DFT results

* rhombohedral Hf₃C [R-3m]: r²SCAN shear modulus 81 GPa, Young's modulus 203 GPa
* trigonal Zr₃₆Cd₁₈N₁₉ [P3m1]: GGA-PBEsol density 7.50 g/cm³, energy above competing phases 40 meV/atom, states at Fermi level 0.44 per eV per atom
* Zn3N2 [Ia-3], no spin: r²SCAN volume 11.5 Å³ per atom
* monoclinic Cu₃Mg₅TaN₆ [C2]: r²SCAN magnetic moment 0.00 μB per atom
* Hg2In4Sn2SeS11 [C2/m], interstitial Ag: r2SCAN+rVV10 (remark: may include the filling of a band) binding energy of one added Ag atom 0.12 eV
* orthorhombic Zr₃NbMoMnGe₃ (001) [Immm]: r²SCAN work function 3.27 eV
* In4GaAs5 [Imm2]: the study of doping limits (r2SCAN+rVV10, against HSE06's band edges) p-type doping limit above the valence-band top -0.63 eV, n-type doping limit below the conduction-band bottom -0.99 eV
* monoclinic Ti₆C₅ [C2/m]: r²SCAN formation energy -0.98 eV per atom